DFT results

According to r²SCAN+rVV10, SrIn2NpBr8 (space group P2/m) has a nearest-neighbour bond length d(Np–Br) of 2.71 Å, a nearest-neighbour bond length d(Sr–Br) of 3.01 Å and a nearest-neighbour bond length d(In–Br) of 3.02 Å.
At the r²SCAN+U level, MgInPuCl6 (space group P-31c) shows a nearest-neighbour bond length d(Mg–Cl) of 2.52 Å, a nearest-neighbour bond length d(Pu–Cl) of 2.74 Å and a nearest-neighbour bond length d(In–Cl) of 3.20 Å.
According to r2SCAN, Na2Cr2O7 (space group P-1) has a nearest-neighbour bond length d(Cr–O) of 1.60 Å and a nearest-neighbour bond length d(Na–O) of 2.32 Å.
At the r²SCAN+U level, YPu2F11 (space group Ibam) shows a nearest-neighbour bond length d(Pu–F) of 2.17 Å and a nearest-neighbour bond length d(Y–F) of 2.27 Å.
At the r2SCAN level, Cs2LiCuH4 (space group Fddd) shows a nearest-neighbour bond length d(Cu–H) of 1.66 Å, a nearest-neighbour bond length d(Li–H) of 1.88 Å and a nearest-neighbour bond length d(Cs–H) of 3.15 Å.
According to r²SCAN+rVV10, Tl2HgPdCl6 (space group C2/m) has a nearest-neighbour bond length d(Pd–Cl) of 2.31 Å, a nearest-neighbour bond length d(Hg–Cl) of 2.33 Å and a nearest-neighbour bond length d(Tl–Cl) of 3.16 Å.
According to r²SCAN+rVV10, BaHf4Te8 (space group R-3m) has a nearest-neighbour bond length d(Hf–Te) of 2.85 Å and a nearest-neighbour bond length d(Ba–Te) of 3.37 Å.
According to r²SCAN+rVV10, C6H9Cl3O3 (space group P21) has a nearest-neighbour bond length d(H–O) of 0.98 Å, a nearest-neighbour bond length d(C–H) of 1.09 Å, a nearest-neighbour bond length d(C–O) of 1.21 Å, a nearest-neighbour C–C distance of 1.51 Å and a nearest-neighbour bond length d(C–Cl) of 1.77 Å.
At the r2SCAN level, AlNbO4 (aluminum orthoniobate) (space group Pnc2) shows a nearest-neighbour bond length d(Al–O) of 1.84 Å and a nearest-neighbour bond length d(Nb–O) of 1.88 Å.
At the r2SCAN level, BaPt2AlSn (space group P21/m) shows a nearest-neighbour bond length d(Pt–Al) of 2.56 Å, a nearest-neighbour bond length d(Pt–Sn) of 2.68 Å and a nearest-neighbour bond length d(Ba–Pt) of 3.30 Å.
According to r²SCAN+rVV10, SrGa2Bi (space group P21/m) has a nearest-neighbour Ga–Ga distance of 2.61 Å, a nearest-neighbour bond length d(Ga–Bi) of 2.80 Å and a nearest-neighbour bond length d(Sr–Ga) of 3.39 Å.
According to r²SCAN+rVV10, C11H16N2O5S (space group P-1) has a nearest-neighbour bond length d(O–S) of 1.52 Å.
At the r2SCAN level, Sr2BeReN4 (space group P21/m) shows a nearest-neighbour bond length d(Be–N) of 1.63 Å, a nearest-neighbour bond length d(Re–N) of 1.79 Å and a nearest-neighbour bond length d(Sr–N) of 2.60 Å.
According to r2SCAN, Sc2Fe2Al (space group Immm) has a nearest-neighbour Fe–Fe distance of 2.40 Å, a nearest-neighbour bond length d(Fe–Al) of 2.50 Å and a nearest-neighbour bond length d(Sc–Fe) of 2.76 Å.
According to r2SCAN, Mn2Pd5Ge (space group Pbam) has a nearest-neighbour bond length d(Pd–Ge) of 2.54 Å and a nearest-neighbour bond length d(Mn–Pd) of 2.68 Å.
According to r²SCAN+rVV10, Sr4N2Te (space group Cmcm) has a nearest-neighbour bond length d(Sr–N) of 2.53 Å and a nearest-neighbour bond length d(Sr–Te) of 3.19 Å.
According to r2SCAN, Li2Sr8B20O36(B2O5)(OH)2 (space group P-1) has a nearest-neighbour bond length d(H–O) of 0.96 Å, a nearest-neighbour bond length d(B–O) of 1.33 Å, a nearest-neighbour bond length d(Li–O) of 1.91 Å and a nearest-neighbour bond length d(Sr–O) of 2.50 Å.
At the r2SCAN level, NiPt3B2 (space group Pm) shows a nearest-neighbour bond length d(Ni–B) of 2.05 Å and a nearest-neighbour bond length d(Pt–B) of 2.13 Å.
According to r²SCAN+rVV10, CsPbPSe4 (space group Pnma) has a nearest-neighbour bond length d(P–Se) of 2.20 Å, a nearest-neighbour bond length d(Pb–Se) of 3.01 Å and a nearest-neighbour bond length d(Cs–Se) of 3.53 Å.
At the r2SCAN level, PdPt6Cu (space group Fm-3m) shows a nearest-neighbour bond length d(Pd–Pt) of 2.76 Å and a nearest-neighbour bond length d(Pt–Cu) of 2.76 Å.
According to r²SCAN+U, UPuO4 (space group R-3m) has a nearest-neighbour bond length d(U–O) of 2.34 Å and a nearest-neighbour bond length d(Pu–O) of 2.35 Å.
At the r2SCAN level, La5Ni6Al11 (space group Cmmm) shows a nearest-neighbour bond length d(Ni–Al) of 2.45 Å, a nearest-neighbour bond length d(La–Ni) of 2.77 Å and a nearest-neighbour bond length d(La–Al) of 3.10 Å.
According to r²SCAN+U, BaLa2CoO5 (space group Immm) has a nearest-neighbour bond length d(Co–O) of 1.93 Å, a nearest-neighbour bond length d(La–O) of 2.41 Å and a nearest-neighbour bond length d(Ba–O) of 3.02 Å.
According to r²SCAN+rVV10, CsReBrCl3 (space group Ama2) has a nearest-neighbour bond length d(Re–Cl) of 2.32 Å, a nearest-neighbour bond length d(Re–Br) of 2.55 Å and a nearest-neighbour bond length d(Cs–Cl) of 3.32 Å.